Computed values

## bare ruthenium(0001), tricarbonyl(1,3-cyclohexadiene)ruthenium adsorbed, lateral cell area 1.01 nm², under 10 Pa of gas
transition-state theory on optB88-vdW//r2SCAN+rVV10 results
remark: not checked against measurements
log10 of the equilibrium fractional coverage by the intact molecule at 250 °C, ignoring reactions: 0.0